Simulation summary

DFT-PBEsol gives Zr3NbTi4Ge4 (space group Amm2) a density of states within about 0.4 eV of the Fermi level of 0.805 states/eV per atom, a shear modulus (Hill average) of 69.27 GPa, a Young's modulus (Hill average) of 179.1 GPa, a highest zone-centre vibration of the computed cell of 335.9 cm⁻¹, an energy of mixing from NbTiGe and ZrTiGe in the I4/mmm structure of -2.570 meV/atom and a Poisson's ratio (Hill average) of 0.293.